Within ωB97M-V//ωB97X-D3(BJ), gaseous W(tBu)F4 (name: (tert-butyl)tetrafluorotungsten) (remark: not checked against measurements) is found to have an electron affinity E(optimized neutral) − E(optimized anion) of 1.99 eV.
gaseous Si(GeH3)(OMe)3 (name: (germyl)trimethoxysilane) was studied in ωB97M-V//ωB97X-D3(BJ) (remark: not checked against measurements; the ion is at best metastable), where its electron affinity E(optimized neutral) − E(optimized anion) equals -0.58 eV and its VDE of the anion equals 0.84 eV.
Within ωB97M-V//ωB97X-D3(BJ), gaseous InMe(CH2SiMe3) (name: methyl(trimethylsilylmethyl)indium) (remark: not checked against measurements) is found to have an electron affinity E(optimized neutral) − E(optimized anion) of 1.46 eV.
Within PBE0-D3(BJ)//ωB97X-D3(BJ), gaseous TiHCl (name: chlorohydridotitanium) (remark: not checked against measurements; a ground state's spin is unsure) is found to have an electron affinity E(optimized neutral) − E(optimized anion) of 1.01 eV and a VDE of the anion of 1.19 eV.
Within B2GP-PLYP-D3(BJ)//ωB97X-D3(BJ), gaseous Ta(SH)4 (name: tetrakis(sulfanyl)tantalum) (remark: not checked against measurements; a ground state's spin is unsure) is found to have an electron affinity E(optimized neutral) − E(optimized anion) of 1.33 eV and a VDE of the anion of 1.62 eV.
Within PBE0-D3(BJ)//ωB97X-D3(BJ), gaseous CF3SF5 (name: trifluoromethylsulfur pentafluoride) (remark: this method's mean absolute error is over its lab check's limit) is found to have an electron affinity E(optimized neutral) − E(optimized anion) of 1.48 eV.
Within r2SCAN-D4//ωB97X-D3(BJ), gaseous SO (name: sulfur monoxide) (remark: this method's mean absolute error is over its lab check's limit) is found to have an electron affinity E(optimized neutral) − E(optimized anion) of 0.99 eV.
Within ωB97M-V//ωB97X-D3(BJ), gaseous GaCl(OSiMe3) (name: chloro(trimethylsiloxo)gallium) (remark: not checked against measurements) is found to have an electron affinity E(optimized neutral) − E(optimized anion) of 2.96 eV.